Simulation summary

AgMgI<sub>3</sub> in R-3; PBEsol+D3(BJ); m<sub>h</sub>* (harmonic average over directions) 0.710 m_0
Zr3GeO8 in I-42m; DFT (r2SCAN); static k value 23
Hf2ZrRh in P4/mmm, -1.6% uniaxial strain along [110]; hybrid DFT (HSE06); mean density of states in a window of roughly ±0.2 eV centred on E<sub>F</sub> 0.691 states/eV per atom; mean carrier speed at the Fermi energy 4.187 10⁵ m/s; ΔE vs. the undeformed cell 2.578 meV/atom; longitudinal stress in uniaxial tension (+) or compression (−) -2.484 GPa
face-centered cubic Pd, +1.5% equibiaxial strain in (111); DFT (PBEsol); basal-plane ρλ 4.418 10⁻¹⁶ Ω m²; ρλ product along [001] 3.476 10⁻¹⁶ Ω m²; ΔE vs. the undeformed cell 5.764 meV/atom; average in-plane normal stress (+ tensile, − compressive) 4.148 GPa
Sc2Se2Te in Immm; DFT (r2SCAN) (remark: without LO-TO splitting); highest-frequency Γ mode without LO–TO splitting 256 cm-1
AuNi<sub>4</sub>Hf in F-43m; PET-OMat-S (machine-learned potential) (remark: without LO-TO splitting); highest-frequency Γ mode without LO–TO splitting 368 cm-1
Pt<sub>5</sub>GeSi<sub>3</sub> in Amm2; MS-B86bl (remark: doubtful: it includes the strain energy of another functional's geometry); heat of formation -0.3 eV per atom
ScRbTe<sub>2</sub> in R-3m, -1% [1-100] uniaxial strain; DFT (PBEsol) (remark: doubtful); direction-averaged optical dielectric constant 8.448; polarization-averaged long-wavelength refractive index 2.907
AlZn<sub>2</sub>LiLa in Imm2, cell parameters taken from LaPdZn<sub>2</sub>Al; r2SCAN+D3(BJ); mean density of states in a window of roughly ±0.2 eV centred on E<sub>F</sub> 0.799 states/eV per atom
Hf2SnSSe5 in P3m1, +0.8% uniaxial strain along [11-20]; PET-OMAD-S+D3(BJ) (machine-learned potential); atomic volume 23 Å³ per atom
CuNa<sub>4</sub>KO<sub>2</sub>Se in P4/mmm; DFT (r2SCAN); atomic volume 21 Å³ per atom
Ca<sub>2</sub>SiO<sub>4</sub> in Fddd; r2SCAN+D4; CBM effective mass 0.48 m_0